1. AbC AbC-stacked HfSSe/HfS2 heterobilayer with HfSSe on top, ordered S-Hf-Se from the bottom, sites lettered from the bottom, anions in capitals, strained to a common lattice: rev-vdW-DF2 (remark: not checked against measurements) electrostatic potential difference (vacuum above minus vacuum below) -0.2 mV, interlayer shear mode (SM) frequency for rigid layers 16.2 cm^-1, rigid-layer breathing mode frequency 31.6 cm^-1